First-principles data

When a Ta_C center in beta-SiC (charge state +3, off-site Ta (interstitial–vacancy-like), free-carrier scattering neglected, defect concentration 1×10²⁰ cm⁻³) is calculated with HSE06 (partly with r²SCAN force constants) + T-matrix and Boltzmann transport (remark: the same calculation in r2SCAN missed its lab check on dopants that give free carriers; the defect's scattering is probably a little low), the mean phonon-defect scattering rate from the force-constant change alone (2 THz) is 0.62 ns⁻¹, the mean phonon-defect scattering rate from the force-constant change alone (3 THz) is 3.9 ns⁻¹, the mean phonon-defect scattering rate from the force-constant change alone (4 THz) is 19 ns⁻¹, the mean phonon-defect scattering rate from the force-constant change alone (6 THz) is 320 ns⁻¹, the mean phonon-defect scattering rate from the force-constant change alone (8 THz) is 210 ns⁻¹ and the mean phonon-defect scattering rate from the force-constant change alone (12 THz) is 220 ns⁻¹.
When the loss of one H atom from adsorbed N2H4 to the Mo(110) surface, leaving NH2NH* and H*, at a fluorine precoverage of 7.1 atoms per nm² (supercell area of 1.12 nm²) is calculated with r²SCAN+rVV10//rev-vdW-DF2 (remark: not checked against measurements; the layer rearranges into a higher form than its reference, and a lower one may exist), the reaction energy (each species adsorbed separately) is -0.77 eV.
When the B_Al–B_Al center in w-AlN (most stable configuration of each charge state) is calculated with HSE06 hybrid DFT (remark: the pair may not be bound; not checked against measurements), the change in formation energy at a hydrostatic volume change of -1.5% (charge 0) is -413 meV, the change in formation energy at a hydrostatic volume change of +1.5% (charge 0) is 400 meV, the change in formation energy at -2% biaxial strain in the (001) plane (charge 0) is -860 meV, the change in formation energy at +2% biaxial strain in the (001) plane (charge 0) is 778 meV, the change in formation energy at -1% strain under uniaxial stress along [100] in the most favourable orientation (charge 0) is -148 meV and the change in formation energy at +1% strain under uniaxial stress along [100] in the most favourable orientation (charge 0) is 142 meV.
When HCl/diamond(111) with 1 ML of H atop the surface C atoms (1.14 intact molecules per nm²) is calculated with rev-vdW-DF2//r²SCAN+rVV10 (remark: not checked against measurements), the adsorption energy (negative if bound) is -0.12 eV.
When the reaction AlH2Br* → AlH2* + Br* on Al-terminated γ-TiAl(110) is calculated with rev-vdW-DF2, the Al-Br distance in the transition state (breaking bond) is 3.36 Å, the magnitude of the transition state's imaginary frequency (rigid slab) is 43 cm-1, the net Bader charge on the adsorbate in the transition state is -1.34 e and the zero-point correction to the forward barrier is -0.05 eV.
We ran B3LYP-D4/C-PCM with no outer waters on aqueous [Pd(OH)2(H2O)4]²⁺ (octahedral, singlet) and found that its O-H bond length of the most positive H is 0.979 Å, its zero-point energy is 341.8 kJ/mol and its coordination number of Pd is 6.
We ran r2SCAN meta-GGA on monoclinic β-Ga2O3 (C2/m) with 2.5% of the Ga atoms replaced by Ta (9.5×10²⁰ cm⁻³) (charge-neutral periodic doping, site bonded to 6 oxygen atoms, cell fixed to the undoped r2SCAN lattice, no spin-orbit interaction) (remark: the same calculation in HSE06 missed its lab check) and found that its rise of the absorption edge (undoped host with as many electrons in rigid bands) is 1.048 eV, its optical effective mass (undoped host with as many electrons in rigid bands) is 0.426 m_e and its unscreened plasma energy (undoped host with as many electrons in rigid bands) is 1.76 eV.
We ran LAK on r²SCAN geometries on an O atom (of a hydroxyl; neighbours Ga at 1.92 Å (which has 5 O), In at 2.11 Å (6 O); H at 0.967 Å; 0.97 Å from the defect) at interstitial H (charge -1; as a hydroxyl; nearest metals Ga at 2.4 Å, In at 2.6 Å, In at 2.6 Å, Ga at 2.8 Å and In at 2.9 Å) in In-Ga-O in the amorphous phase (In:Ga at. ratio 2:1) (remark: such values missed their lab check; a learned potential made the glass; metals trap two of the electrons, and in HSE06 such forms are almost never as stable as charge +1) and found that its quadrupole coupling C_Q of ¹⁷O is -7.15 MHz and its field-gradient asymmetry η is 0.68.
When a Re_Si center in alpha-quartz SiO2 (spin magnetic moments of 2 and 1 μB in charge states +1 and 0, respectively) is calculated with HISS (remark: such values missed their lab check), the relaxation energy (charge +1, from the geometry of charge 0) is 1.40 eV, the Huang Rhys factor (charge +1, from the geometry of charge 0) is 52, the effective phonon energy (charge +1, along the +1/0 configuration coordinate) is 22 meV, the relaxation energy (charge 0, from the geometry of charge +1) is 1.55 eV, the Huang Rhys factor (charge 0, from the geometry of charge +1) is 45 and the effective phonon energy (charge 0, along the +1/0 configuration coordinate) is 29 meV.
When vacancy-mediated B diffusion on the Ga sublattice in cubic GaAs (path: the lowest for long-range travel, charge -3) is calculated with r2SCAN meta-GGA (remark: this method missed its lab check), the migration barrier at a hydrostatic volume change of -1.5% is 3.004 eV, the migration barrier at a hydrostatic volume change of +1.5% is 2.832 eV, the migration barrier at -2% biaxial strain in the (001) plane in the most favourable orientation is 2.981 eV, the migration barrier at +2% biaxial strain in the (001) plane in the most favourable orientation is 2.757 eV, the migration barrier at -1% strain under uniaxial stress along [110] in the most favourable orientation is 2.923 eV and the migration barrier at +1% strain under uniaxial stress along [110] in the most favourable orientation is 2.858 eV.
We ran transition-state theory on r²SCAN+rVV10 (no better than guessing on published processes) on the initial uptake of tricarbonyl(trimethylenemethane)ruthenium with no inhibitor on Ru(0001), with a quarter layer of O in hcp hollows (2×2) versus amorphous SiO2 with 4.1 OH per nm² (at 10 Pa precursor) (remark: this method missed its lab check on sticking probabilities; first steps on ideal surfaces, not a film's selectivity; one patch of a glass that a learned potential made; the limits are for a further step that takes 1 s or no time; the reference surface relaxed to a lower form; the slab has a lower form; this approach missed its lab check on selectivity; uptake on O-covered Ru may be too high) and found that its lower limit of log10 of the uptake rate on O-covered Ru over that on SiO2 (250 °C) is 7.3, its lower limit of log10 of the uptake rate on O-covered Ru over that on SiO2 (350 °C) is 7.0, its upper limit of log10 of the uptake rate on O-covered Ru over that on SiO2 (250 °C) is 8.8 and its upper limit of log10 of the uptake rate on O-covered Ru over that on SiO2 (350 °C) is 10.3.
When the splitting of the Si–H bond of the silicon-mimicking cluster SiH(SiH3)2-H by a water molecule with HF assisting in aqueous media (with 3 extra explicit water molecules and 1 M etchant, via an associative route) is calculated with PBE0-D3(BJ)/SMD//B3LYP-D4 (remark: this method missed its lab check; in ωB97M-V/SMD it lies below a neighboring minimum, so is no barrier from that side), the Gibbs energy of the second transition state relative to the separated reactants (Si-H breaks and H transfer, 25 °C) is 112.7 kJ/mol.
When cyclo[C(CCH2)CHCHCHCH] adsorbed on Ni-terminated δ-Ni2Si(100) (axes b < a < c) is calculated with detailed balance with unit sticking on optB88-vdW//rev-vdW-DF2 (remark: the same calculation in rev-vdW-DF2 missed its lab check on binding energies), the log10 of the desorption rate constant in s⁻¹ (200 °C) is -10.2, the log10 of the desorption rate constant in s⁻¹ (300 °C) is -5.1 and the log10 of the desorption rate constant in s⁻¹ (400 °C) is -1.6.
When the elementary step CH3CC(O)CHC* + * → CH3C* + CCHCO* on Ru(0001) is calculated with harmonic transition-state theory on RPBE//rev-vdW-DF2, the log10 of the forward rate constant in s⁻¹ (200 °C) is 9.1, the log10 of the forward rate constant in s⁻¹ (300 °C) is 9.8, the log10 of the forward rate constant in s⁻¹ (400 °C) is 10.3 and the log10 of the backward rate constant in s⁻¹ (300 °C, per site at unit coverages) is 2.6.
We ran PBE0-D3(BJ)//ωB97X-D3(BJ) on the dissociation of MoSF4 into MoF4 and S in the gas phase (remark: not checked against measurements) and found that its bond dissociation energy at 0 K is 3.64 eV.
We ran r²SCAN+rVV10 on trisilylamine adsorbed on bare Cu(111) (1.14 intact molecules per nm²) (remark: this method missed its lab check) and found that its adsorption energy (negative if bound) is -1.32 eV.